DFT results

Calculations on Sn2Lu(021) surface (Cmcm) (terminated by Sn over Sn and Lu) with r2SCAN yield a directionally averaged tensile surface stress of 1.2 N/m.

Calculations on a native Mg interstitial in high-pressure clinoenstatite (MgSiO3) (C2/c) with r2SCAN with HSE06 band edges (remark: further charges may be stable) yield a 300 K emission peak width (FWHM) for capture of a VBM hole by the 0 charge state of 0.95 eV.

With r2SCAN with HSE06 band edges, we obtain for vanadium substituting for Ca in Ca2SiS4 (Pnma) (site 4c at 0.23 0.25 0.48) a full width at half maximum of the emission band at 300 K for electron capture at charge +1 of 0.39 eV.

With r2SCAN+rVV10 with HSE06 band edges, we obtain for interstitial O in VO(PO4) (P4/n) (remark: further charges may be stable) a zero-phonon transition energy for electron capture by the q = +2 defect of 1.67 eV, a relaxation energy for electron capture in charge state +2 of 0.24 eV, a mean phonon energy of the q → q − 1 electron-capture transition with q = +2 of 119 meV, a classical energy barrier to non-radiative electron capture by the defect in charge state +2 of 2.12 eV, a PL peak position for radiative electron capture by the +2 charge state of 1.43 eV and a full width at half maximum of the emission band at 300 K for electron capture at charge +2 of 0.40 eV.

Calculations on a neutral Cl vacancy in LiCl (rock-salt, charge 0, unpaired electrons: 1) with r2SCAN (remark: this method missed its lab check) yield a ΔE_f referenced to half a gas-phase Cl2 molecule of 5.03 eV.

Calculations on HfCs2F6(0001) surface (P-3m1) (terminated by Cs over 3 F, from the bulk band edges) with HSE06 yield an ionization energy of 9.37 eV.

With HSE06, we obtain for the (10-11) surface of La2MgRuO6 (R-3) (ending in O over LaO, O and Ru, from the bulk band edges) an ionization energy of 4.05 eV.

With r2SCAN, we obtain for Cr2YSiC(100) surface (Cmcm) (terminated by Cr2YSiC over Cr2YSiC) a directionally averaged tensile surface stress of 0.2 N/m.